Simulation summary

amorphous SiO2 surface bearing 4.1 OH groups per nm², reaction [C4H12NSi]* + Mo(MeCp)(CO)2(NO) → [C4H12NSi]Mo(MeCp)(CO)(NO)* + CO (Mo(MeCp)(CO)2(NO) = dicarbonyl(methylcyclopentadienyl)(nitrosyl)molybdenum) at a full inhibitor layer of bis(dimethylamino)dimethylsilane (bound by SiMe2(NMe2)2 + H* → SiC4H12N* + C2H7N; 2.1 per nm²), less one molecule per cell,, in-plane cell area 1.45 nm² by ωB97M-V//r2SCAN+rVV10 (remark: not checked against measurements; one patch of a glass that a learned potential made; the reference layer relaxed to a lower form; the slab has a lower form) => reaction energy (from the separated reactants to the adsorbed products) 0.51 eV, reaction energy (from the separated reactants to the separated products) 0.51 eV